Computed values

## YScTe3 (space group P2_1/m, monoclinic), (010) slab, d_slab = 6.3 Å
HSE06 results
avg. NN distance rNN: 2.818 Å
height difference between the highest and lowest nuclei in the film: 5.103 Å
minimum interatomic distance: 2.744 Å